Computed values

crystal, space group, system, functional, result
rhombohedral Nb2Fe3Al3, R-3m, -, r2SCAN, mean energy for a set of vacant lattice sites 2.26 eV
monoclinic Ca7Ga16TeSe16S16, P2, -, r2SCANh, E_form -1.16 eV per atom
hexagonal KLiNb2O4, P63/mmc, (0001) surface plane, r2SCAN, surface energy σ 0.49 J/m²
ErCl2, F-43m, -, r2SCAN+D4, volume 24.5 Å³/atom
tetragonal LiBe2InTe4, I-4, -, r2SCAN+rVV10, volume 26.8 Å³/atom
Ti(OH)4, Fdd2, -, r2SCAN+U+rVV10, compression modulus 76 GPa
Pb5Zr12N8, P-6m2, (0001) surface, r2SCAN, surface energy σ 0.09 J/m²
Mg46N31H3, P1, -, r2SCANh, theoretical E_g 2.40 eV
rhombohedral LiScS2, R-3m, -, DD-r2SCANH, theoretical E_g 2.86 eV
trigonal Mn2Fe3Al4, P-3m1, -, r2SCAN, theoretical E_g 0.00 eV
monoclinic Ca4Ta2O9, P21/c, (101) surface plane, r2SCAN, surface energy σ 1.11 J/m²
Ni3Ga2Al2, I4/mmm, -, r2SCAN, net spin moment 0.00 μB per atom